Calculated properties

crystal & case & theory & remark & result \\
\hline
NiSi₂-on-NiSi₂(111) thermal ALD (Si termination, Ni(iPr-dad)2 precursor, then Si₂H₆ reactant) & doses: 10 Pa for 2 s then 100 Pa for 10 s, with 5 s purges, iPr-dad: 1,4-diisopropyl-1,4-diazabutadiene & a mean-field microkinetic model on rev-vdW-DF2 (worse than guessing on published processes) & this model missed its lab check; growth from the precursor alone may be false; the model has no sink for the precursor's carbon, so any that stays limits growth; no growth of NiSi2, with solid C favoured; that may be false, as this functional puts deposition too far uphill & net GPC (Ni, 300 °C) 0.015 atoms/nm²; net GPC (Si, 300 °C) 0.030 atoms/nm² \\
amorphous InGaZnO4 of low density (4.75 g/cm³) & O atom (bonded to 3 In and 1 Zn at 1.93 to 2.33 Å), defect-free, quenched sample 5 & HSE06 on r2SCAN geometries & such values missed their lab check; a learned potential made the glass & ¹⁷O quadrupole coupling constant (C_Q) 1.41 MHz \\
amorphous phase of In-Ga-Zn-O with 5:1:6 cation stoichiometry & In atom (neighbours O at 2.08, 2.11, 2.14, 2.17 and 2.20 Å; nearest metal Zn at 3.06 Å; 4.86 Å from the defect) at an O vacancy holding one H (charge 0; as H on metal; the missing O was bonded to 2 In and 2 Zn; nearest metals In at 2.0 Å, Zn at 2.0 Å, In at 2.2 Å, Zn at 2.7 Å and Ga at 3.6 Å) & HSE06 on r2SCAN geometries & not checked against measurements; a learned potential made the glass; this method's Ga and In couplings were 30 to 70% too small in two measured radicals; the isotropic part lacks core polarization; this form is never the stable one in HSE06 & ¹¹⁵In hyperfine tensor average (Axx + Ayy + Azz)/3 30.0 MHz; principal hyperfine parameter Aii of ¹¹⁵In (smallest in magnitude) 28.7 MHz; ¹¹⁵In A-tensor principal value (middle by absolute value) 28.7 MHz; ¹¹⁵In hyperfine interaction along the principal axis of strongest coupling 32.5 MHz \\
dangling bond of O3≡Si• type near the SiO₂/Si₀.₅Ge₀.₅(001) interface (Si₀.₅Ge₀.₅ strained to Si) & 3.6 Å into the amorphous SiO2 from interface 2, total charge 0, reaction: Si• + H2O → Si-OH + H & HISS & one path at one site in one model; an end point may not be fully relaxed; more than one step, with one saddle converged; not checked against measurements & transition-state energy relative to the isolated neutral dangling bond and gas-phase H₂O 0.38 eV \\
In on As's site near the interface of Al2O3 on In-terminated InAs(001) & 5.1 Å into the InAs from interface 1, the upper cation-terminated (001) face of InAs against Al2O3, at a site bonded to 4 In, Fermi level at the VBM of InAs, against tetragonal In and grey As & HSE06 & one site in one model; a hybrid's energy for a metal is a doubtful reference; not checked against measurements & formation energy for a defect charge of -1 2.94 eV; formation energy for a defect charge of -2 3.84 eV \\
Ru(0001), with a quarter layer of O in hcp hollows (2×2) & Hf atom (bonded to 10 C and 2 Cl, and to O of the surface) of intact adsorbed HfCp2Cl2, coverage 0.99 per nm² & r2SCAN ΔSCF on r2SCAN+rVV10 geometries & its lab check passed, but had no case like this; its calibration, in a metal, may not carry over; less sure for a transition metal in a compound & Hf 4f7/2 binding energy (referenced to the Fermi level, calibrated to one measured line) 16.52 eV \\
clean Si(100)-p(2×2) surface with asymmetric dimers & Cl atom (bonded to Si of the surface) of reacted TaCl5 (split into Cl4Ta (on Si) and Cl (on Si)), areal coverage of 0.85 per square nanometer & HSE06 ΔSCF on r2SCAN+rVV10 geometries & not checked against measurements; other products may be lower & Cl 2p3/2 binding energy minus the mean 2p3/2 binding energy of the inequivalent Cl atoms bonded to Ta in gaseous TaCl₅ -2.06 eV \\
free-standing (101) slab of tetragonal (P42/nmc) Hf₀.₅Zr₀.₅O₂ with 5 cation layers & indexed using lattice parameters 3.6, 3.6 and 5.2 Å, Hf planes alternating with Zr planes, 1 exchange(s) of type O → 2 Cl per 45 Å² on each of the two surfaces & LDA on r2SCAN+rVV10 geometries & not checked against measurements & γ_surf (mean of both faces, relative to the crystal and free HCl and H2O at 0 K) 0.64 J m⁻²; E − E_ref (ref.: bulk monoclinic P21/c with isolated HCl and H₂O at 0 K) 263.7 meV per cation; energy of the parent bulk crystal relative to the bulk monoclinic (P21/c) phase 84.7 meV per cation; total-energy change per oxygen atom of the bare film replaced by 2 Cl, with uptake of HCl and release of H₂O (exothermic if negative) -2.273 eV; absolute vacuum-level difference between the two surfaces 0.01 eV \\